DFT results

Q: What does r2SCAN give for SrBaTi2O6 [P4/mmm] (remark: doubtful: it includes the strain energy of another functional's geometry)?
A: The enthalpy of formation is -3.47 eV per atom.

Task: estimate the PBE result for a nanosheet of ordered WTe0.75S1.25 (biaxial strain ε_∥ = +1.5%).
Answer: electronic DOS in a window of about ±0.2 eV centered on the Fermi energy 0.180 states/eV per atom, energy relative to the unstrained structure 6.030 meV/atom and average in-plane stress (tensile positive) 1.944 N/m